First-principles data

PET-OMat-S (machine-learned potential) predicts that Al2Mo (space group #123) (-0.75% biaxial strain in the (001) plane) has an E(ε) − E(0) of 1.099 meV per atom and an average in-plane normal stress (+ tensile, − compressive) of -1.211 GPa.

DFT-PBE gives Mg2CdZnO4 (space group P4/mmm) (-1.5% biaxial strain in the (100) plane, other dimensions held) a frequency of the lowest Γ-point optical mode (negative values denote imaginary frequencies) of 113.5 cm-1.